Computed values

Crystal, Symmetry, System, Theory, Remark, Result
Ti3Ni4Bi4, I-42m, -, PBEsol+DMFT, -, maximum PM-phase persistent d-shell moment 0.072 μ_B; largest unscreened (instantaneous) d-shell local moment 1.646 μ_B
Ir2BiO6(11-20) surface, P-31m, 10.6 Å film, SevenNet-0 (machine-learned potential), not the ground state, surface energy 0.9 J m⁻²
MgAu3Zn4(010) surface, C2/m, 5.5 Å film, PBEsol, -, surface energy 1.2 J m⁻²
BaPd2PSb, Fmmm, "substitutional arsenic impurity at the phosphorus site (As_P), 1 in 6", PBEsol, -, substitutional energy 0.1 eV
ordered Y6Si0.5Ge0.5Te3Se2, C2/m, -, r2SCAN, -, volume per atom 27 A^3/atom
MoAlSb(100) surface, I4mm, 3.4 Å film, PBEsol, -, surface energy 1.8 J m⁻²
HgC4N2H4Br2, C2/m, "neutral carbon-on-nitrogen antisite (C_N), 26-atom cell, from the pure elements", r²SCAN+rVV10, doubtful: it includes the strain energy of another functional's geometry, E_f 1.9 eV
PdAuAgIn(100) surface, I-4m2, 6.2 Å film, PBEsol, -, surface energy 1.2 J m⁻²
MgCu2TiS4, I-4, -, AM05, -, B0 78 GPa
IrZnGa, P-62m, "neutral vacant zinc site (Vac_Zn), 27-atom cell", PBEsol, -, density of states N(E) averaged over approximately EF ± 0.4 eV 0.388 states/eV per atom
InGe, P4/mmm, -, rSCAN, doubtful: it includes the strain energy of another functional's geometry, alloy formation energy referenced to the I4/mmm phases of indium and germanium 22.34 meV/atom
CaNiSb2, P4/nmm, "neutral antimony-on-nickel antisite (Sb_Ni), 32-atom cell", HSE03, -, density of states N(E) averaged over approximately EF ± 0.4 eV 0.401 states/eV per atom